Relaxed structures from a DFT study of the gas-phase insertion W(CH3)6 + SiH2 → W(SiH2CH3)(CH3)5

They can include metastable forms and fragments. Learned potentials proposed many of the starting structures.

A free molecule (6 C, 20 H, 1 Si and 1 W atoms, singlet), relaxed in ωB97X-D3(BJ):
28
pbc="F F F"
W 0.122 -0.031 -0.617
C -1.64 0.615 -1.608
H -1.266 1.246 -2.438
H -2.239 1.259 -0.94
H -2.296 -0.159 -2.029
C 0.986 1.857 -0.258
H 0.708 2.483 0.6
H 0.779 2.42 -1.189
H 2.076 1.682 -0.213
C -1.442 -1.203 0.359
H -1.672 -1.92 -0.454
H -1.223 -1.799 1.255
H -2.354 -0.613 0.539
C 1.108 -1.91 -0.104
H 2.184 -1.665 -0.021
H 0.806 -2.446 0.803
H 1.003 -2.602 -0.957
C 1.295 -0.451 -2.337
H 2.355 -0.708 -2.201
H 1.231 0.491 -2.917
H 0.812 -1.241 -2.936
C -0.83 1.144 2.623
H -0.961 2.093 2.081
H -1.797 0.62 2.63
H -0.571 1.387 3.666
Si 0.504 0.042 1.868
H 1.841 0.649 2.168
H 0.481 -1.239 2.626

The reactants' complex (6 C, 20 H, 1 Si and 1 W atoms, singlet), relaxed in ωB97X-D3(BJ):
28
pbc="F F F"
W 0.284 -0.347 0.415
C 0.235 -2.4 0.972
H 0.136 -3.107 0.136
H 1.193 -2.597 1.485
H -0.579 -2.588 1.691
C -1.138 1.233 0.814
H -1.776 1.556 -0.019
H -0.605 2.116 1.203
H -1.787 0.848 1.62
C 0.74 0.201 2.418
H 1.182 1.211 2.441
H 1.51 -0.512 2.761
H -0.103 0.169 3.122
C 2.312 -0.403 -0.204
H 2.78 0.568 -0.423
H 2.855 -0.872 0.636
H 2.426 -1.056 -1.085
C -1.484 -1.082 -0.598
H -2.124 -0.339 -1.091
H -1.104 -1.776 -1.37
H -2.102 -1.666 0.102
C 0.293 0.807 -1.463
H 0.803 0.246 -2.256
H 0.855 1.723 -1.228
H -0.773 0.998 -1.709
Si -0.741 2.344 -3.151
H -1.26 3.204 -2.007
H -2.027 1.522 -3.213
